{"compound": "Ta2SiC", "space_group": "#71", "method": "PET-MAD-S 1.6 (machine-learned potential)", "formation enthalpy [eV per atom]": -0.07}
{"compound": "SrSnC", "space_group": "#129", "method": "r2SCAN+rVV10", "formation enthalpy [eV per atom]": 0.23}
{"compound": "AgSn2Sb", "space_group": "#160", "method": "optB88-vdW", "remark": "doubtful: it includes the strain energy of another functional's geometry", "formation enthalpy [eV per atom]": 0.17}
{"compound": "KBaYWO6", "space_group": "#216", "method": "PBEsol", "formation enthalpy [eV per atom]": -2.85}
{"compound": "TaTiPd2", "space_group": "P4mm", "method": "PET-MAD-S 1.6 (machine-learned potential)", "formation enthalpy [eV per atom]": -0.44}
{"compound": "Ba3Ti2O7", "space_group": "#139", "method": "r2SCAN+D3(BJ)-ATM", "formation enthalpy [eV per atom]": -3.38}
{"compound": "SrHg2Sn2", "space_group": "#139", "method": "PBEsol", "formation enthalpy [eV per atom]": -0.39}
{"compound": "CoCu3Al2", "space_group": "#65", "method": "r²SCAN", "formation enthalpy [eV per atom]": -0.15}